Simulation summary

SrHgO$_2$ (strontium mercury oxide) [R$\bar{3}$m, rhombohedral], neutral $\mathrm{V_{Sr}}$, 28-atom cell | GGA-PBEsol | mean outward shift of the defect site's first shell of neighbours: 0.349 Å | largest shift of a host atom: 0.352 Å
W$_2$Cr$_2$CN$_3$ [P$\bar{6}$m2, hexagonal], neutral $\mathrm{C_{i}}$, 32-atom cell, from the pure elements | r2SCAN meta-GGA | formation energy: 3.61 eV
RbC (rubidium carbide) [Pnma, orthorhombic], (010) surface, 4.7 Å film | HSE06 hybrid DFT | theoretical smallest direct gap: 3.054 eV
ordered Sr$_{0.5}$Ca$_{0.5}$Sn$_3$(0001) [R$\bar{3}$m, rhombohedral], 10.9 Å film | GGA-PBEsol | work function: 3.42 eV
gamma TiAl, $\mathrm{Cr_{Al}}$, 1 in 16 | r2SCAN meta-GGA | substitution energy: 1.50 eV
D019 MoIr$_3$ | r2SCAN meta-GGA | density of states within about 0.4 eV of the Fermi level: 0.605 states/eV per atom
BaCuS$_2$ (barium copper sulfide) [P4/mmm, tetragonal] | HSE06 hybrid DFT | elastic constant C33: 85.02 GPa | elastic constant C44: 28.03 GPa | Poisson's ratio (Hill average): 0.295 | longitudinal speed of sound in a polycrystal: 4.455 km/s | transverse speed of sound in a polycrystal: 2.401 km/s | elastic Debye temperature: 275.8 K
stannite Ag2CdGeSe4 [I-42m], (100) surface, 5.9 Å film | HISS+SOC | theoretical band gap: 2.21 eV